First-principles data

Q: What does r2SCAN give for Ga2O3 (Cc)?
A: The εs is 7.
In experiments on Ga2O3 (C2/m), the static permittivity is 10 (approximate).